First-principles data

Crystal	Space group	Method	Remark	Mixing enthalpy with respect to Pm-3m Hf3ZrO and Pm-3m Ti3ZrO [meV per atom]
tetragonal HfTi2ZrO	P4/mmm	r²SCAN	doubtful: the cell and its end members may not have kept one structure	11.82